DFT results

We ran PBE+D3(BJ) on SnSSe (No. 10) and found that its distance from sulfur to the closest atom in its first coordination shell is 2.603 Å and its d_max from S to its first coordination shell is 2.609 Å.
We ran PBE on Sr4Co5As5 (No. 63) and found that its a-axis length is 4.070 Å, its unit-cell parameter b is 32.23 Å and its c is 8.681 Å.
We ran PBEsol on KNi2Se2 (No. 139) (-1% (001) biaxial strain) and found that its lattice strain perpendicular to the (001) planes is 1.452 %.
We ran PBEsol on TiTaC2 (Pmmn) (+3% shear strain between [001] and [100]) and found that its lowest ω_opt(Γ) (< 0 if imaginary) is 127.1 cm-1.
We ran mBJ on SnSi4C5 (No. 44) (-1% (001) biaxial strain) and found that its computed Eg^dir is 1.772 eV.
We ran PBEsol+D3(BJ) on NaAs (No. 123) and found that its atomic volume is 18.5 Å3/atom.
We ran rVV10 on GeSnS3Se (No. 156) and found that its atomic volume is 22.8 Å3/atom.
When LaLuSi2O7 (C2) is calculated with PBEsol, the electron band mass is 0.51 m0.
We ran PBE on W2Mo2Ru3Rh (No. 6) and found that its DOS near EF (about ±0.2 eV) is 0.804 states/eV per atom.
When GeSi3C6 (No. 160) (1.5 GPa) is calculated with rev-vdW-DF2, the atomic volume is 10.0 Å3/atom.
We ran PBEsol on beta-gallium oxide (+1% (100) biaxial strain) and found that its E_strain is 1.454 meV atom⁻¹ and its average in-plane stress (tensile positive) is 2.304 GPa.
When MgGaScO4 (No. 74) (in the unit cell of MgGaAlO4) is calculated with PBEsol, the electron band mass is 0.41 m0.
We ran PBEsol on TiTaO4 (No. 115) (12 GPa) and found that its net spin moment is 0.15 μB/atom.
When cubic perovskite lead titanate (relaxed from Pm-3m) is calculated with GW (G₀W₀@PBE), the computed Eg^dir is 2.835 eV.
We ran PBE on WMoO6 (P21) (+3% uniaxial strain along [010]) and found that its atomic volume is 14.6 Å3/atom.
When Ba3SrTa2O9 (No. 194) is calculated with AM05 (remark: doubtful: it includes the strain energy of another functional's geometry), the formation energy from the elements is -3.12 eV/atom.